Calculated properties

| compound | symmetry | system | functional | remark | axial ⁹¹Zr hyperfine coupling b (A∥ = a + 2b) [MHz] |
|---|---|---|---|---|---|
| monoclinic ZrO2 | P21/c | F on O's site next to Y on Zr's site, charge +1, spin 1/2, on the O site with 3 Zr at a mean 2.09 Å, about C1 symmetry, nucleus: Zr with 7 O at 2.07 to 2.19 Å, 2.16 Å from the atom with the most spin | PBEsol on HSE06 geometries | the isotropic part lacks core polarization | -0.44 |